(101)-oriented alpha-cristobalite SiO2 with 4.9 Q3 Si-OH surface sites per nm², band of the symmetric Si-Cl stretch of Cl bonded to Si (one mode per cell) at the reacting site after the step O-H* + Si(nPr)Cl3 → O-SiCl3* + C3H8, 1.6 nm² per periodic cell | rev-vdW-DF2 (remark: the product may have lower forms) | average bond length for the stretching mode: 2.039 angstrom